{"compound": "regular O atom near the interface of amorphous SiO₂ on β-Ga₂O₃(2̄01)", "system": "1.4 Å into the amorphous SiO2 from interface 1, total charge +1, reaction: among the atoms of O-H, a step that breaks Ga-O and O-H and forms O-H", "method": "HISS", "remark": "one path at one site in one model; a more direct path may be much lower; not checked against measurements", "forward activation energy [eV]": 0.69}
{"compound": "corundum (Al₂O₃)", "system": "N(O)-F(O) associate, spin-1/2 center with charge -1 and roughly C1 symmetry", "method": "hybrid DFT (HSE06)", "remark": "this charge is never the stable one", "total spin population on the Al atoms [electrons]": 0.51, "total spin population on the F atoms [electrons]": 0.15, "total spin population on the N atoms [electrons]": 0.02, "total spin population on the O atoms [electrons]": 0.33}
{"compound": "AB thermal ALD cycle for Co on Co(0001) with A = Co(Me-amd)2 and B = H₂O", "system": "doses: 10 Pa for 2 s then 100 Pa for 10 s, with 5 s purges, Me-amd: N,N'-dimethylacetamidinate", "method": "a mean-field microkinetic model on RPBE//rev-vdW-DF2 (worse than guessing on published processes)", "remark": "this model missed its lab check; the model has no sink for the precursor's carbon, so any that stays limits growth; saturation is unsure, as dense layers rebuild the surface; no growth of Co, with solid Co3O4 favoured; that may be false, as this functional puts deposition too far uphill", "net number of Co atoms deposited per unit area per cycle at 400 °C [atoms/nm²]": 0.00}
{"compound": "gas-phase proton-transfer reaction AlH(CH₃)I + HI → AlHI₂ + CH₄", "method": "transition-state theory with Eckart tunneling on r2SCAN-D4//ωB97X-D3(BJ)", "remark": "the same calculation in ωB97M-V missed its lab check on rates", "log10 rate constant (cm3 molecule-1 s-1, 100 °C, high-P limit)": -13.6, "log10 rate constant (cm3 molecule-1 s-1, 200 °C, high-P limit)": -13.5, "log10 rate constant (cm3 molecule-1 s-1, 300 °C, high-P limit)": -13.5, "log10 rate constant (cm3 molecule-1 s-1, 400 °C, high-P limit)": -13.4}
{"compound": "GaAs (gallium arsenide)", "system": "V(As)-Si(As) associate, most favourable atomic arrangement for each defect charge", "method": "DFT (r2SCAN)", "remark": "the pair may not be bound", "minimum principal component of the elastic dipole tensor, charge state -2, Fermi level at the valence band maximum (positive for expansion) [eV]": -17.7, "intermediate principal value of the force dipole tensor (elastic dipole, positive for dilation of the crystal) in the -2 charge state, EF at the valence band top [eV]": -16.2, "maximum eigenvalue of the elastic dipole tensor Pij for q = -2 and EF = E_VBM (positive = expansive) [eV]": -1.8}
{"compound": "diffusion of the Si self-interstitial along the (103)[010] symmetric tilt grain boundary in C11b MoSi2", "method": "DFT (PBEsol)", "remark": "not checked against measurements", "migration barrier in the easiest direction minus the bulk's, plus the segregation energy [eV]": -0.14}
{"compound": "gas-phase metathesis reaction Hf(N(CH₃)₂)4 + Si₂H₆ ⟶ HfH(N(CH₃)₂)3 + CH₃N(CH₃)SiH₂SiH₃", "method": "transition-state theory with Eckart tunneling on PBE0-D3(BJ)//ωB97X-D3(BJ)", "remark": "not checked against measurements", "log10 rate constant (cm3 molecule-1 s-1, 100 °C, high-P limit)": -18.5, "log10 rate constant (cm3 molecule-1 s-1, 200 °C, high-P limit)": -18.0, "log10 rate constant (cm3 molecule-1 s-1, 300 °C, high-P limit)": -17.6, "log10 rate constant (cm3 molecule-1 s-1, 400 °C, high-P limit)": -17.2}
{"compound": "Janus monolayer Pb₂SSe of SnS type with Pb–S in the top sublayer and Pb–Se in the bottom sublayer", "system": "relaxed from a polar start", "method": "r2SCAN+rVV10", "remark": "not checked against measurements", "minimum bond length d(Pb–S) for Pb in 5-fold coordination [angstrom]": 2.68, "max. Pb-S distance (Pb CN = 5) [angstrom]": 3.19, "minimum bond length d(Pb–Se) for Pb in 5-fold coordination [angstrom]": 2.78, "max. Pb-Se distance (Pb CN = 5) [angstrom]": 3.08}
{"compound": "subsurface interstitial N under the Si-terminated ZrSi2(021) surface", "system": "axes c < a < b, the most weakly bound atom of an adsorbed layer of 4.9 N atoms/nm² (3 per cell), with the others left on the surface, most stable site 2.58 to 5.16 Å deep", "method": "rev-vdW-DF2", "remark": "this method missed its lab check on pure metals", "relative energy (on-surface nitrogen taken as zero) [eV]": 1.97}
{"compound": "hydroxylated monoclinic HfO₂(1̄11) surface (2.3 terminal OH/nm², 2.3 bridging OH/nm²)", "system": "surface Hf atom (bonded to 6 O, and to O of the adsorbate; 1.8 Å below the adsorbate-free surface's top heavy atom) beside the adsorbed product of the step O-SiH2(NHtBu)* + H2O → O-SiH2(OH)* + tBuNH2 (earlier: SiH2(NHtBu)2 binds at O-H and loses NHtBu as tBuNH2), θ = 0.76 nm⁻²", "method": "r2SCAN ΔSCF on r2SCAN+rVV10 geometries", "remark": "its lab check passed, but had no case like this; its calibration, in a metal, may not carry over; the product may have lower forms; less sure for a transition metal in a compound", "EB(Hf 4f7/2) (adsorbate-free surface E_vac = 0, calibrated to one experimental line) [eV]": 21.49}
{"compound": "bixbyite In2O3", "space_group": "Ia-3", "system": "Al on In's site next to W on In's site, in its lowest form at each charge", "method": "hybrid DFT (HSE06)", "remark": "not checked against measurements", "minimum principal component of the elastic dipole tensor, charge state +3, Fermi level at the valence band maximum (positive for expansion) [eV]": -11.8, "intermediate principal value of the force dipole tensor (elastic dipole, positive for dilation of the crystal) in the +3 charge state, EF at the valence band top [eV]": -10.6, "maximum eigenvalue of the elastic dipole tensor Pij for q = +3 and EF = E_VBM (positive = expansive) [eV]": -10.0}
{"compound": "clean Cu(111) surface", "system": "C atom (bonded to H and 2 C, and to Cu of the surface; one of 4 alike) of intact adsorbed CpH, θ = 1.14 nm⁻²", "method": "PBEsol ΔSCF on r2SCAN+rVV10 geometries", "remark": "not checked against measurements", "core-level C 1s binding-energy shift (relative to C bonded to H and 2 C in gaseous CpH, a mean over 4 such atoms, after adding the adsorbate-free surface's work function) [eV]": -1.20}
{"compound": "amorphous In-Zn oxide (In:Zn = 5:1)", "system": "O atom (bonded to 4 In; 3.97 Å from the defect) at an O vacancy (charge +2; the missing O was bonded to 4 In; nearest metals In at 2.2 Å, In at 2.2 Å, In at 2.4 Å, In at 2.4 Å and In at 3.0 Å)", "method": "DFT (r2SCAN)", "remark": "not checked against measurements; a learned potential made the glass; without the cell's charged background, about 0.2 eV higher per unit of positive charge; with the core hole its sign may differ", "O 1s XPS binding energy shift (initial-state approximation) referenced to the mean of all O sites in the defect-free film [eV]": 0.21, "O 1s BE shift (initial state only, same atom, defective minus pristine) [eV]": 0.15}
{"compound": "amorphous GaZnO_x (Ga/Zn = 5/1)", "system": "O atom (neighbours Ga at 1.94 Å (which has 3 O), Zn at 2.01 Å (4 O), Ga at 2.03 Å (4 O), Ga at 2.05 Å (5 O); 2.3 Å from the defect) at an O vacancy (charge 0; the missing O was bonded to 3 Ga; nearest metals Ga at 1.5 Å, Ga at 1.6 Å, Ga at 2.1 Å, Ga at 3.6 Å and Ga at 3.7 Å)", "method": "DFT (r2SCAN)", "remark": "such values missed their lab check; a learned potential made the glass; the sign means little, as η is near 1", "¹⁷O quadrupolar coupling constant C_Q [MHz]": -1.98, "EFG tensor asymmetry": 0.83}
{"compound": "perovskite BaTiO₃ with 2 Ba replaced by Sr and 2 Ti by Hf in a supercell of 8 formula units", "system": "single SQS supercell, relaxed to zero stress, Cm symmetry, pseudocubic lattice with a ≤ b ≤ c, monodomain at 0 K, strain clamped", "method": "DFT (PBEsol)", "remark": "the same calculation in r2SCAN+rVV10 missed its lab check; the cell is polar, so this may be a frozen ferroelectric's response", "smallest eigenvalue of the static dielectric tensor": 30.0, "intermediate principal static relative permittivity": 57.2, "largest principal static dielectric constant": 59.2}
{"compound": "GaN (gallium nitride)", "system": "Rh(Ga) defect, charge +2, atom: N with 1 Rh at 1.92 Å and 3 Ga at 2.02 Å, 1.9 Å from the defect", "method": "r2SCAN ΔSCF", "remark": "such values missed their lab check", "initial-state contribution to the N 1s core-level shift relative to the perfect crystal [eV]": 2.15}
{"compound": "monoclinic ZrO₂", "system": "La(Zr)-Cl(O) associate, defect charge -1, S = 1/2, O position (3 × Zr, d_avg = 2.09 Å), ~C1 point symmetry", "method": "hybrid DFT (HSE06)", "total spin population on the Cl atoms [electrons]": 0.01, "total spin population on the La atoms [electrons]": 0.00, "total spin population on the O atoms [electrons]": 0.28, "total spin population on the Zr atoms [electrons]": 0.70}
{"compound": "amorphous GaZnO_x (Ga/Zn = 2/1)", "system": "O atom (neighbours Ga at 1.84 Å (which has 4 O), Ga at 1.84 Å (4 O), Zn at 2.05 Å (4 O); 2.13 Å from the defect) at an O vacancy (charge +2; the missing O was bonded to 1 Ga and 2 Zn; nearest metals Ga at 1.9 Å, Zn at 2.9 Å, Ga at 2.9 Å, Zn at 3.0 Å and Zn at 3.1 Å)", "method": "LAK with a full core hole on r2SCAN geometries", "remark": "such values missed their lab check; a learned potential made the glass", "shift in the O K-edge absorption threshold with respect to the same atom without the defect [eV]": -0.52, "defect-induced shift of the same atom's O K-edge absorption centroid [eV]": -0.06}
{"compound": "electron-induced dipolar dissociation of gaseous GeCl₃(NCO) into GeCl₃⁺ and NCO⁻", "method": "CCSD(T)//ωB97X-D3(BJ)", "remark": "not checked against measurements", "reaction threshold energy from thermochemistry at 0 K [eV]": 8.88}
{"compound": "a single Co adatom on Ru(0001) with Bi in a quarter of its top layer", "method": "r2SCAN+rVV10", "remark": "not checked against measurements; the adatom is metastable, as it's lower once it enters or rearranges the surface; the slab's magnetism may be an artefact; the clean slab's structure differs between functionals; the added element's arrangement is assumed", "surface migration energy by the hopping mechanism, easiest direction [eV]": 0.806, "adatom–substrate atom exchange barrier [eV]": 0.680}
{"compound": "single interstitial Ge atom in a-Si₂N₂O", "system": "charge state +1, averaged over the lowest-energy site in each cell", "method": "DFT (r2SCAN)", "remark": "a learned potential made the glass; the guest binds to a flaw of the glass in some cells", "net atomic charge of Ge from Bader analysis [e]": 0.92, "total spin magnetic moment [μ_B]": 1}
{"compound": "ScAl₇N₈ (scandium aluminum nitride)", "space_group": "#8", "system": "Re(Al) defect, ordered compound, not a random alloy, Wyckoff site 2a, 4 × N at d_avg = 1.91 Å", "method": "DFT (r2SCAN)", "net atomic charge of Re from Bader analysis, defect charge state +4 [e]": 2.41, "net atomic charge of Re from Bader analysis, defect charge state +3 [e]": 2.19, "net atomic charge of Re from Bader analysis, defect charge state +2 [e]": 1.99}
{"compound": "amorphous Ga-Zn oxide (Ga:Zn = 1:1)", "system": "Ga atom (bonded to 4 O at 1.83 to 1.88 Å) (the lower in coupling of 2 such), defect-free, quenched sample 8", "method": "HSE06 on r2SCAN geometries", "remark": "such values missed their lab check; a learned potential made the glass", "quadrupole interaction constant C_Q of the ⁷¹Ga nucleus [MHz]": -8.5}
{"compound": "(0001)-oriented wurtzite Al₀.₈₆Sc₀.₁₄N between short-circuited nitrogen-terminated NbN(111) electrodes", "system": "8 cation planes across the film, ordered cation sublattice with zigzag chains of the minority species, film's in-plane lattice imposed on NaCl-type NbN, no domain walls", "method": "r2SCAN+rVV10", "remark": "not checked against measurements", "second in-plane principal strain ε2 of the electrode lattice-matched to the film (tension positive) [%]": 1.6, "major principal strain imposed on the electrode to fit the film (positive in tension) [%]": 1.9}
{"compound": "H-saturated Si(100)-2×1 (two H per dimer, one on each Si)", "system": "reaction Si-H* + La(iPrCp)3 → Si-La(iPrCp)2* + iPrCpH (ligand exchange on a hydrogen-ended surface), 1.18 nm² surface cell", "method": "r2SCAN+rVV10", "remark": "not checked against measurements", "reactant adsorption energy (negative if bound) [eV]": -0.98, "ΔE_rxn (separated reactants → separated products) [eV]": 0.74, "reaction energy from separated reactants to separated products at the most favorable site found [eV]": 0.63, "reaction energy ΔE from non-interacting reactants to adsorbed products, desorption not included [eV]": 0.14, "volatile by-product desorption energy [eV]": 0.60}
{"compound": "wurtzite ZnO(101̄0) hydroxylated to 3.0 terminal and 3.0 bridging OH plus 3.0 adsorbed H₂O per nm²", "system": "C atom (in C2H6Al; bonded to 3 H and Al; one of 2 alike) of the adsorbed product of the step O-H* + AlMe3 → O-AlMe2* + CH4, θ = 0.75 nm⁻²", "method": "PBEsol ΔSCF on r2SCAN+rVV10 geometries", "remark": "not checked against measurements; the product may have lower forms", "C 1s CLS (reference: C bonded to 3 H and Al in TMAl gas) [eV]": -1.68}
{"compound": "P-4m2 GaAlAs₂ with 6.8×10²⁰ Mg atoms/cm³ occupying 6.25% of the Ga positions", "system": "ordered alloy, periodically repeated neutral dopants, lattice constants fixed at the undoped r2SCAN values, no SOC", "method": "LAK on r2SCAN geometries", "remark": "not checked against measurements", "doping-induced shift of the lowest level of the split conduction band edge [eV]": 0.033, "spectral weight carried by the lowest level arising from the conduction-band-edge splitting [%]": 49, "doping-induced energy shift of the second level from the bottom of the split CB edge manifold [eV]": 0.088, "spectral weight of the second-lowest level formed by splitting of the conduction band edge Ec [%]": 29, "doping-induced shift of the third-lowest sublevel of the split conduction band edge [eV]": 0.547, "share of spectral weight in the third-lowest sublevel of the split CBM [%]": 11}
{"compound": "amorphous InGaO_x (In/Ga = 1/2)", "system": "O atom (bonded to 1 In and 2 Ga; 3.11 Å from the defect) at interstitial H (charge +1; as a hydroxyl; nearest metals Ga at 2.5 Å, In at 2.9 Å, In at 2.9 Å, Ga at 3.0 Å and Ga at 3.2 Å)", "method": "LAK on r2SCAN geometries", "remark": "such values missed their lab check; a learned potential made the glass; the structure isn't a minimum in HSE06", "¹⁷O quadrupolar coupling constant C_Q [MHz]": 3.59}
{"compound": "RhCl(CO)₂* + Al* → Rh(CO)₂* + AlCl* step on the (100) surface of Rh", "method": "r2SCAN+rVV10//rev-vdW-DF2", "remark": "this method puts whole depositions too far uphill", "ΔE of reaction with adsorbates at infinite separation [eV]": -0.57}
{"compound": "OsAl", "space_group": "Pm-3m", "system": "free-standing 1.95 nm thick (100) film, 13 atomic layers, both faces Al-terminated, 300 K, current along [010], by projection on atomic spheres", "method": "DFT (r2SCAN)", "ballistic conductance projected onto layer 1 from the top (Al), normalised to the total [%]": 0.6, "ballistic conductance projected onto layer 2 from the top (Os), normalised to the total [%]": 11.5, "ballistic conductance projected onto layer 3 from the top (Al), normalised to the total [%]": 0.4, "ballistic conductance projected onto layer 4 from the top (Os), normalised to the total [%]": 17.9, "ballistic conductance projected onto layer 5 from the top (Al), normalised to the total [%]": 0.5, "ballistic conductance projected onto layer 6 from the top (Os), normalised to the total [%]": 18.9}
{"compound": "amorphous Ga₂O₃ (a-Ga₂O₃)", "system": "O atom (of those within 4 Å) whose 1s level changes most at an O vacancy (charge +2)", "method": "HSE06 ΔSCF on r2SCAN geometries", "remark": "not checked against measurements; a learned potential made the glass; without the cell's charged background, about 0.2 eV higher per unit of positive charge; some sites aren't minima in HSE06; some sites include a lasting rearrangement of the glass", "mean O 1s core-level binding-energy shift over 39 sites (relative to the O mean in the defect-free film) [eV]": 0.35, "O 1s BE shift vs. the defect-free film's O mean (lowest of 39 sites) [eV]": -1.19, "maximum ΔEB(O 1s) over 39 sites, referenced to the mean for O in the defect-free film [eV]": 1.18, "average O 1s binding energy shift of the 34 O atoms coordinated by 3 Ga, with respect to the O average in the defect-free film [eV]": 0.43, "average O 1s binding energy shift of the 3 O atoms coordinated by 4 Ga, with respect to the O average in the defect-free film [eV]": 0.36}
{"compound": "clean InSb (110)", "system": "reaction H2O(g) → OH* + H* (dissociative adsorption; OH goes to the In atom and H to the Sb atom) at two bonded surface atoms (bare In and bare Sb), surface cell area 1.80 nm²", "method": "r2SCAN+rVV10", "remark": "this method missed its lab check on barriers", "activation barrier relative to the adsorbed state [eV]": 1.64, "relative energy of the transition state (zero = separated reactants) [eV]": 0.88, "backward reaction barrier [eV]": 0.50}